Within r2SCAN meta-GGA, Sc substituting for Mg in MgB4 in Pnma (1 in 8) is found to have a substitution energy of -0.70 eV.